Simulation summary

Compound & System & Functional & Remark & Result \\
\hline
hydrogenated amorphous carbon (a-C:H, 36 at.% H, C$_{96}$H$_{54}$ cell) & reaction C=C + HBr → C(Br)-CH of one molecule with one C=C bond, at one 1.35 Å bond picked for a low transition state, with the attacked C bonded to 1 H and 2 C, and the double bond's other C to 1 H and 2 C at angles of 118° and 125° to the bond & r²SCAN+rVV10 & barely checked against measurements; the glass is a bond-switching model; probably about 0.2 eV too low, to judge by coupled cluster on molecules; the highest of 2 saddles & transition-state energy (relative to the free gas and the empty glass) 0.34 eV \\
amorphous SiO2 of ordinary density, built by bond switching & reaction Si-O + HCl → Si-Cl + H-O of one molecule with one Si-O bond, at one 1.62 Å bond picked as typical, with the attacked Si bonded to 4 O, and the leaving O to 2 Si at an angle of 127° to the bond & r²SCAN+rVV10 & barely checked against measurements; the glass is a bond-switching model; probably about 0.2 eV too low, to judge by coupled cluster on molecules; the highest of 2 saddles & transition-state energy (relative to the free gas and the empty glass) 1.91 eV; activation barrier (from the molecule's lowest state beside the bond) 2.24 eV \\
glassy La$_{2}$Hf$_{2}$O$_{7}$ & reaction La-O + H2O → La-OH + H-O of one molecule with one La-O bond, at one 2.42 Å bond picked for a low transition state, with the attacked La bonded to 6 O, and the leaving O to 1 Hf and 2 La at angles of 104° and 131° to the bond & rev-vdW-DF2 on r²SCAN+rVV10 geometries & barely checked against measurements; a learned potential made the glass; other bonds change too; probably about 0.2 eV too low, to judge by coupled cluster on molecules; the search is unsure in glasses with a metal; the attacked bond doesn't fully break; the energy may include a settling of the glass & transition-state energy (relative to the free gas and the empty glass) -0.75 eV \\
a-SiO_x with x = 1.75 (simulation cell: Si$_{40}$O$_{70}$) & reaction Si-O + H2 → Si-H + H-O of one molecule with one Si-O bond, at one 1.61 Å bond picked as typical, with the attacked Si bonded to 4 O, and the leaving O to 2 Si at an angle of 123° to the bond & PBE0-D3(BJ) on r²SCAN+rVV10 geometries & barely checked against measurements; the glass is a bond-switching model; probably about 0.2 eV too low, to judge by coupled cluster on molecules; the highest of 2 saddles & transition-state energy (relative to the free gas and the empty glass) 2.72 eV; activation barrier (from the molecule's lowest state beside the bond) 2.83 eV \\